First-principles data

[DFT-r2SCAN] MoP in P-6m2, interstitial Cl, under 1 bar each of HCl and H2, if no compound forms (remark: not checked against measurements): log10 of the equilibrium concentration of dissolved Cl in atoms per host atom at 100 °C = -105.9, log10 of the equilibrium concentration of dissolved Cl in atoms per host atom at 400 °C = -61.3, log10 of the equilibrium concentration of dissolved Cl in atoms per host atom at 800 °C = -40.5
[DFT-r2SCAN] W₂C (ditungsten carbide) in P-31m, no. 162, chlorine interstitial, Cl₂ partial pressure of 1 bar, provided no compound precipitates (remark: not checked against measurements): log10 of the equilibrium concentration of dissolved Cl in atoms per host atom at 100 °C = -77.3, log10 of the equilibrium concentration of dissolved Cl in atoms per host atom at 400 °C = -45.3, log10 of the equilibrium concentration of dissolved Cl in atoms per host atom at 800 °C = -30.4